| Crystal | Symmetry | System | Functional | Result |
|---|---|---|---|---|
| ordered Ba<sub>0.5</sub>Sr<sub>0.5</sub>TiO<sub>3</sub> | Imm2 | (010)-plane biaxial strain: +3.6% | MACE-MPA-0 (machine-learned potential) | strain-induced change in total energy 13.12 meV per atom; mean in-plane stress (negative in compression) 3.808 GPa |
| Ti | P6/mmm | +2% biaxial strain in the (10-10) plane | MEAM (force field) | strain-induced change in total energy 6.712 meV per atom; mean in-plane stress (negative in compression) 3.240 GPa |
| ordered Zr<sub>0.25</sub>Ti<sub>0.75</sub>O<sub>2</sub> | P2 | -0.8% [001] uniaxial strain | rigid-ion Morse (force field) | strain-induced change in total energy 0.702 meV per atom; uniaxial stress σ (positive in tension) -2.531 GPa |
| MoS<sub>4</sub>Sn | P-6m2 | +1.5% [0001] uniaxial strain | LDA | strain-induced change in total energy 0.405 meV per atom; uniaxial stress σ (positive in tension) 0.692 GPa |
| ordered BaZr<sub>0.5</sub>Ti<sub>0.5</sub>O<sub>3</sub> | Fm-3m | -0.5% [110] uniaxial strain | LDA | strain-induced change in total energy 0.311 meV per atom; uniaxial stress σ (positive in tension) -1.381 GPa |
| tetragonal potassium niobium oxide | - | (001)-plane biaxial strain: +2.25% | PBE | strain-induced change in total energy 12.29 meV per atom; mean in-plane stress (negative in compression) 6.562 GPa |
| Cu<sub>2</sub>InO<sub>4</sub>Sc | P-3m1 | +2% (0001) biaxial strain, out-of-plane dimension fixed | r2SCAN | strain-induced change in total energy 8.934 meV per atom; mean in-plane stress (negative in compression) 5.206 GPa |
| Al<sub>3</sub>O<sub>8</sub>ScZn<sub>2</sub> | R-3m | (0001)-plane biaxial strain: -0.8% | WC | strain-induced change in total energy 1.528 meV per atom; mean in-plane stress (negative in compression) -3.077 GPa |
| epsilon-FeSi-type nickel monosilicide | - | -4.5% [111] uniaxial strain | MACE-MPA-0 (machine-learned potential) | strain-induced change in total energy 13.64 meV per atom; uniaxial stress σ (positive in tension) -8.527 GPa |
| 4H-silicon carbide | - | +1.5% (0001) biaxial strain, out-of-plane dimension fixed | PBE | strain-induced change in total energy 8.310 meV per atom; mean in-plane stress (negative in compression) 8.270 GPa |
| ordered Cd<sub>0.5</sub>Zn<sub>0.5</sub>O | P3m1 | (0001)-plane biaxial strain: +0.5% | MACE-MPA-0 (machine-learned potential) | strain-induced change in total energy 0.323 meV per atom; mean in-plane stress (negative in compression) 0.710 GPa |
| ordered Sn<sub>1.5</sub>Ge<sub>0.5</sub>C | I-4m2 | -1% [110] uniaxial strain | PBEsol | strain-induced change in total energy 0.718 meV per atom; uniaxial stress σ (positive in tension) -0.952 GPa |
| ordered Mg<sub>0.25</sub>Cd<sub>0.5</sub>Zn<sub>0.25</sub>O | P3m1 | -4.5% (0001) biaxial strain, out-of-plane dimension fixed | PBEsol | strain-induced change in total energy 44.87 meV per atom; mean in-plane stress (negative in compression) -12.20 GPa |
| alpha-WB | I41/amd | -3% biaxial strain in the (001) plane | MACE-MPA-0 (machine-learned potential) | strain-induced change in total energy 38.28 meV per atom; mean in-plane stress (negative in compression) -18.51 GPa |
| Bi2Sb2SeTe5 | R3m | -0.75% biaxial strain in the (0001) plane | PBE+D3(BJ) | strain-induced change in total energy 0.801 meV per atom; mean in-plane stress (negative in compression) -0.543 GPa |
| β-gallia | - | (001)-plane biaxial strain: +3% | GFN1-xTB (tight binding) | strain-induced change in total energy 15.11 meV per atom; mean in-plane stress (negative in compression) 6.936 GPa |